[r2SCAN] Ra₃Sc₂O₅F₂ (space group No. 139): mean Bader basin volume (Ra) = 27.2 Å³, mean Bader basin volume (Sc) = 8.5 Å³, mean Bader basin volume (O) = 14.0 Å³, mean Bader basin volume (F) = 16.0 Å³